DFT results

We ran PET-OMat-S (machine-learned potential) on RhCu7 (Fm-3m, No. 225) and found that its V/N is 12.2 Å^3/atom.
We ran DFT-LDA on Sr3Al2O6 (R-3c, No. 167) and found that its calculated minimum vertical band gap is 2.658 eV. As measured, Sr3Al2O6 (Pa-3) has a band gap of 6.3 eV.
When AgSb2PSe2 (I-4m2) (on the lattice of AgIn2PSe2) is calculated with sX-LDA, the calculated bandgap energy is 0.00 eV.
When NaAu3GeTe4 (P-43m, No. 215) is calculated with r2SCAN+SOC (remark: doubtful), the average DOS within approximately ±0.2 eV of the Fermi level is 0.914 states/eV per atom.
We ran SevenNet-0 (machine-learned potential) on Ba2AlBiO6 (Fm-3m, No. 225) and found that its K_0 is 123 GPa.
We ran rigid-ion Morse (force field) on K2NiF4-type Sr2SnO4 (I4/mmm, No. 139) (at 3 GPa) and found that its V/N is 14.6 Å^3/atom.
We ran PBEsol+DMFT on LiVSe2 (R3m, No. 160) and found that its calculated bandgap energy is 0.34 eV.
We ran MACE-MPA-0 (machine-learned potential) on Al2CuAgO4 (P-6m2) and found that its V/N is 10.9 Å^3/atom.
We ran SevenNet-l3i5+D3(BJ) (machine-learned potential) on Hf2ZrSnS8 (P2, No. 3) and found that its V/N is 22.0 Å^3/atom.
We ran r2SCAN meta-GGA on Mg2MoInO6 (R3, No. 146) (+1% isotropic strain within the (0001) plane) and found that its (0001) out-of-plane strain is -0.803 %.
We ran HSE06 hybrid DFT on Ba4Hf3S10 (I4/mmm, No. 139) (shear strain of +3.6% between the [100] and [001] directions) and found that its calculated bandgap energy is 1.41 eV.
When Cu2Sc2Se2TeS (P1, No. 1) is calculated with r2SCAN0, the calculated minimum vertical band gap is 2.175 eV.
When CaLaIrPt (Amm2, No. 38) is calculated with PET-OMat-S (machine-learned potential), the V/N is 23.9 Å^3/atom.
When ZrTiS6 (P-1, No. 2) is calculated with BEEF-vdW, the average electron effective mass is 0.94 m0.
When Ir4CuPd3 (Fmm2) (on the lattice of Ir4CuNi3) is calculated with BEEF-vdW, the average DOS within approximately ±0.2 eV of the Fermi level is 1.071 states/eV per atom.
When C6H14N4O4Te2 (P-1, No. 2) is calculated with r2SCAN+D3(BJ), the crystal density is 2.186 g cm⁻³, the average nearest-neighbour interatomic distance is 1.173 Å, the lattice parameter along the a axis is 6.182 Å, the unit-cell parameter b is 7.851 Å, the unit-cell parameter c is 8.539 Å and the d_avg (Te site to first-shell neighbours) is 2.096 Å.
We ran DFT (PBEsol) on Cs3SO4Br (P-43m, No. 215) and found that its V/N is 29.8 Å^3/atom.
We ran DFT (PBEsol) on Mg2SnO4 (P-3m1) and found that its formation energy from the elements is -2.18 eV per atom.
When Au5Zn4Ge (P4/mmm) (at 4 GPa) is calculated with r2SCAN meta-GGA, the calculated bandgap energy is 0.00 eV.
We ran DFT (PBEsol) on BaCa3Ni6Cu2 (R3m, No. 160) and found that its V/N is 15.7 Å^3/atom.
When Cs4Ca2Cl4IBr3 (Amm2, No. 38) (-1% [010] uniaxial strain) is calculated with DFT-LDA, the average electron effective mass is 0.35 m0.
We ran MACE-MPA-0 (machine-learned potential) on Ta3NbC5 (Cm) (remark: without LO-TO splitting) and found that its highest-frequency Γ mode without LO–TO splitting is 627 cm⁻¹.
We ran r2SCAN meta-GGA on Pd2Ni (I4/mmm, No. 139) (antiferromagnetic order between adjacent (110) planes) and found that its average DOS within approximately ±0.4 eV of the Fermi level is 1.133 states/eV per atom, its maximum local spin moment is 1.023 Bohr magnetons and its total energy relative to the FM-initialised calculation is 96.36 meV per Ni atom.
When Ni2MnFe (Pmm2, No. 25) is calculated with vdW-DF-cx, the calculated bandgap energy is 0.00 eV.